First-principles data

monoclinic Pt-Ni-Ga compound Pt2Ni5Ga2 (C2/m) / OFR2 (remark: doubtful: it includes the strain energy of another functional's geometry) / energy of formation -0.27 eV/atom
orthorhombic ordered PbS0.2Se0.4Te0.4 (Imm2) / LDA (remark: doubtful) / mean electron mass 0.14 m_e
tetragonal Ti2TaVN2 (titanium tantalum vanadium nitride) (P4mm) / SCAN+rVV10 (remark: doubtful: it includes the strain energy of another functional's geometry) / energy of mixing from TiVN and TiTaN in the P4/nmm structure 27.89 meV/atom
tetragonal Sc-Co-Pd compound Sc5Co4Pd (P4/mmm) / LDA (remark: doubtful: it includes the strain energy of another functional's geometry) / energy of formation -0.51 eV/atom
hexagonal Sr-Mg-Zn compound SrMgZn (P-6m2), (11-20) surface plane, 4.8 Å thick film / r²SCAN-L (remark: doubtful) / density of states within about 0.2 eV of the Fermi level 0.912 states/eV per atom
cubic NaAg3ZrSe4 (sodium silver zirconium selenide) (P-43m), neutral Se(Ag), cell size N_atoms = 36 / PBEsol / calculated widest gap near the Fermi level 0.957 eV / calculated gap between filled and empty levels 0.000 eV
tetragonal ScAl2Si (scandium aluminum silicide) (I-4m2) / HSE06 / density of states within about 0.4 eV of the Fermi level 0.291 states/eV per atom
trigonal PdTl2F6 (palladium thallium fluoride) (P-3m1), (10-10) surface plane, 10.2 Å thick film / SevenNet-l3i5 (machine-learned potential) / surface energy 0.13 J/m2
MnAlSi (P4/nmm) / PBEsol / density of states within about 0.2 eV of the Fermi level 0.528 states/eV per atom / spin polarisation near the Fermi level -56.44 % / largest spin moment on one atom 1.590 μB
hexagonal Fe3As (iron arsenide) (P6_3/mmc), (10-10) surface plane, 8.7 Å thick film / r2SCAN / density of states within about 0.2 eV of the Fermi level 0.584 states/eV per atom / spin polarisation near the Fermi level -33.17 % / largest spin moment on one atom 2.936 μB
tetragonal Hf-Pd-Cu compound Hf4PdCu (P4/mmm), (110) surface plane, 4.5 Å thick film / PBEsol / surface energy 2.00 J/m2
hexagonal Sr-Pd-Ga compound SrPd2Ga (P6_3/mmc), (10-10) surface plane, 3.8 Å thick film / HSEsol / density of states within about 0.2 eV of the Fermi level 0.472 states/eV per atom
Hf2ZrTiN2 (Amm2), (010) surface, 11.2 Å film / PBEsol / surface energy 2.50 J/m2
Ba2Ca2Ag4Te3SF4 (I4mm) / PBEsol+D3(BJ) (remark: doubtful: it includes the strain energy of another functional's geometry) / energy of mixing from BaCaAg2Te2F2 and BaCaAg2S2F2 in the P4mm structure 22.85 meV/atom
4Hb-tantalum(IV) sulfide, Pt(Ta) (site 1 of 2), substituted fraction x = 1/12 / N12 / density of states within about 0.4 eV of the Fermi level 0.493 states/eV per atom
tetragonal FeIn2S4 (iron thioindate) (I-42m), (101) surface plane, 4.9 Å thick film / LDA+SOC / density of states within about 0.2 eV of the Fermi level 0.666 states/eV per atom / largest spin moment on one atom 3.041 μB / largest orbital moment on one atom, in size 0.156 μB